Calculated properties

formula & space group & system & experimental value & theory & remark & result \\
\hline
orthorhombic CoFe$_2$Pd & Amm2, orthorhombic & - & - & MACE-MPA-0 (machine-learned potential) & - & modulus of rigidity (Hill average) 54.37 GPa; VRH Young's modulus 146.1 GPa \\
Cu & Fm-3m & - & shear modulus = 45.5 GPa (polycrystal, 291 K, worked, oscillation method), Young's modulus = 130 GPa (soft), C11 = 169 GPa (fcc), C12 = 121.4 GPa (A1, single crystal, 298 K, adiabatic), C44 = 75.4 GPa (single crystal, 298 K, adiabatic), Poisson's ratio = 0.35 (fcc) & GFN1-xTB (tight binding) & - & modulus of rigidity (Hill average) 18.56 GPa; VRH Young's modulus 51.28 GPa; C$_{11}$ 87.60 GPa; C$_{12}$ 64.34 GPa; C$_{44}$ 25.39 GPa; ν (Hill average) 0.382 \\
monoclinic HfNTa & Pm, monoclinic & - & - & PET-OMat-S (machine-learned potential) & - & modulus of rigidity (Hill average) 111.4 GPa; VRH Young's modulus 286.4 GPa; ν (Hill average) 0.286; aggregate compressional wave velocity V$_P$ 5.076 km/s; transverse sound velocity v$_t$ of the polycrystalline aggregate 2.779 km/s; Debye temperature from elastic wave velocities 379.8 K \\
rhombohedral ordered Ge$_{0.2}$Si$_{0.8}$C & R3m, rhombohedral & - & - & GFN1-xTB (tight binding) & - & modulus of rigidity (Hill average) 131.6 GPa; VRH Young's modulus 322.8 GPa; C$_{11}$ 396.5 GPa; C$_{12}$ 110.7 GPa; C$_{13}$ 84.03 GPa \\
tetragonal AlNbO$_6$Pb$_2$ & P4/mmm, tetragonal & - & - & MACE-MPA-0 (machine-learned potential) & - & modulus of rigidity (Hill average) 91.26 GPa; VRH Young's modulus 231.4 GPa; C$_{11}$ 293.7 GPa; C$_{12}$ 104.6 GPa; C$_{13}$ 113.7 GPa; C$_{33}$ 247.9 GPa \\
trigonal O$_9$Pb$_3$Ti$_2$Zr & P$\bar{3}$m1, trigonal & - & - & MACE-MPA-0 (machine-learned potential) & - & modulus of rigidity (Hill average) 63.58 GPa; VRH Young's modulus 162.7 GPa; C$_{11}$ 228.8 GPa; C$_{12}$ 88.99 GPa; C$_{13}$ 67.70 GPa; C$_{33}$ 204.4 GPa \\
trigonal HgSeTeZn & P3m1, trigonal & - & - & SevenNet-l3i5 (machine-learned potential) & - & modulus of rigidity (Hill average) 12.66 GPa; VRH Young's modulus 34.21 GPa; C$_{11}$ 51.62 GPa; C$_{12}$ 31.64 GPa; C$_{13}$ 26.34 GPa; C$_{33}$ 73.96 GPa \\
hexagonal Ac$_3$Si & P6$_3$/mmc, hexagonal & - & - & PET-OMat-S (machine-learned potential) & - & modulus of rigidity (Hill average) 7.45 GPa; VRH Young's modulus 20.98 GPa; C$_{11}$ 43.58 GPa; C$_{12}$ 41.01 GPa; C$_{13}$ 27.90 GPa; C$_{33}$ 64.16 GPa \\
rhombohedral Ge$_2$Rh$_3$Se$_2$ & R$\bar{3}$m, rhombohedral & - & - & SevenNet-l3i5 (machine-learned potential) & - & modulus of rigidity (Hill average) 29.98 GPa; VRH Young's modulus 79.53 GPa; C$_{11}$ 104.6 GPa; C$_{12}$ 54.88 GPa; C$_{13}$ 40.29 GPa; C$_{33}$ 235.8 GPa \\
trigonal As$_5$GaIn$_5$Sb & P3m1, trigonal & - & - & PET-MAD-S 1.6 (machine-learned potential) & - & modulus of rigidity (Hill average) 26.04 GPa; VRH Young's modulus 67.32 GPa; C$_{11}$ 88.53 GPa; C$_{12}$ 38.98 GPa; C$_{13}$ 30.22 GPa; C$_{33}$ 112.4 GPa \\
monoclinic O$_4$STa$_2$ & C2/m, monoclinic & - & - & SevenNet-0 (machine-learned potential) & - & modulus of rigidity (Hill average) 38.60 GPa; VRH Young's modulus 104.1 GPa; ν (Hill average) 0.348; aggregate compressional wave velocity V$_P$ 5.699 km/s; transverse sound velocity v$_t$ of the polycrystalline aggregate 2.751 km/s; Debye temperature from elastic wave velocities 332.1 K \\
orthorhombic AsGaPTl & Pmm2, orthorhombic & - & - & DFT-PBEsol & - & modulus of rigidity (Hill average) 32.31 GPa; VRH Young's modulus 82.51 GPa; ν (Hill average) 0.277; aggregate compressional wave velocity V$_P$ 4.053 km/s; transverse sound velocity v$_t$ of the polycrystalline aggregate 2.251 km/s; Debye temperature from elastic wave velocities 256.2 K \\
orthorhombic Mo$_2$NbSe$_8$W & Pmm2, orthorhombic & - & - & rev-vdW-DF2 & - & modulus of rigidity (Hill average) 30.44 GPa; VRH Young's modulus 75.39 GPa; ν (Hill average) 0.238 \\
orthorhombic Fe$_7$MnPt$_8$ & Cmmm, orthorhombic & - & - & SevenNet-0 (machine-learned potential) & - & modulus of rigidity (Hill average) 47.44 GPa; VRH Young's modulus 129.2 GPa; ν (Hill average) 0.362; aggregate compressional wave velocity V$_P$ 3.843 km/s; transverse sound velocity v$_t$ of the polycrystalline aggregate 1.788 km/s; Debye temperature from elastic wave velocities 248.5 K \\
orthorhombic Mo$_3$Ti$_2$V$_3$ & Pmm2, orthorhombic & - & - & PET-OMat-S (machine-learned potential) & - & modulus of rigidity (Hill average) 38.66 GPa; VRH Young's modulus 108.0 GPa \\
rhombohedral Al$_{10}$CuW & R$\bar{3}$, rhombohedral & - & - & EAM (force field) & - & modulus of rigidity (Hill average) 27.73 GPa; VRH Young's modulus 75.34 GPa; C$_{11}$ 141.0 GPa; C$_{12}$ 79.32 GPa; C$_{13}$ 60.26 GPa; C$_{33}$ 123.7 GPa \\
double perovskite AgBr$_6$Cs$_2$In & - & - & - & DFT-PBE & doubtful: the k-mesh, or the interpolation on it, may be too coarse & modulus of rigidity (Hill average) 3.94 GPa; VRH Young's modulus 11.14 GPa; C$_{11}$ 23.32 GPa; C$_{12}$ 21.04 GPa \\
tetragonal CoFe$_3$Pt & P4mm, tetragonal & - & - & MACE-MPA-0 (machine-learned potential) & - & modulus of rigidity (Hill average) 82.03 GPa; VRH Young's modulus 216.3 GPa; C$_{11}$ 286.9 GPa; C$_{12}$ 124.3 GPa; C$_{13}$ 178.1 GPa; C$_{33}$ 254.5 GPa \\
orthorhombic Al$_2$In$_2$P$_3$Sb & Amm2, orthorhombic & Ima2 ordering & - & PET-MAD-S 1.6+D3(BJ) (machine-learned potential) & - & modulus of rigidity (Hill average) 31.80 GPa; VRH Young's modulus 82.20 GPa; max. Γ phonon freq. (computed cell) 418.8 cm-1; energy per atom referenced to the Cmm2 atomic arrangement 10.86 meV per atom; ν (Hill average) 0.293; estimated Vickers hardness (empirical correlation) 4.801 GPa \\
rhombohedral CdO$_6$Sn$_2$Zn & R3, rhombohedral & - & - & MACE-MPA-0 (machine-learned potential) & - & modulus of rigidity (Hill average) 35.55 GPa; VRH Young's modulus 97.67 GPa; C$_{11}$ 248.1 GPa; C$_{12}$ 124.5 GPa; C$_{13}$ 74.90 GPa; C$_{33}$ 162.1 GPa \\
orthorhombic Mo$_2$Si$_4$Ta$_3$Zr$_3$ & Amm2, orthorhombic & - & - & MACE-MPA-0 (machine-learned potential) & - & modulus of rigidity (Hill average) 95.02 GPa; VRH Young's modulus 243.2 GPa; ν (Hill average) 0.280; aggregate compressional wave velocity V$_P$ 5.786 km/s; transverse sound velocity v$_t$ of the polycrystalline aggregate 3.198 km/s; Debye temperature from elastic wave velocities 415.1 K \\
cubic La$_2$MnO$_6$Ti & Fm$\bar{3}$m, cubic & - & - & PET-OMat-S (machine-learned potential) & - & modulus of rigidity (Hill average) 62.48 GPa; VRH Young's modulus 163.4 GPa; C$_{11}$ 290.6 GPa; C$_{12}$ 67.31 GPa; C$_{44}$ 41.49 GPa \\
rock-salt CdS & - & - & CdS (hexagonal, P63mc): shear modulus = 15 GPa (293 K, polycrystal average from single-crystal data), Young's modulus = 42 GPa (polycrystal, 293 K) & r2SCAN+rVV10 & - & modulus of rigidity (Hill average) 40.08 GPa; VRH Young's modulus 104.1 GPa; C$_{11}$ 146.9 GPa; C$_{12}$ 55.74 GPa; C$_{44}$ 36.77 GPa \\
Janus SnSSe & P3m1 & - & - & PET-OMat-S+D3(BJ) (machine-learned potential) & - & modulus of rigidity (Hill average) 19.98 GPa; VRH Young's modulus 50.52 GPa; C$_{11}$ 112.0 GPa; C$_{12}$ 31.27 GPa; C$_{13}$ 15.62 GPa; C$_{33}$ 32.96 GPa \\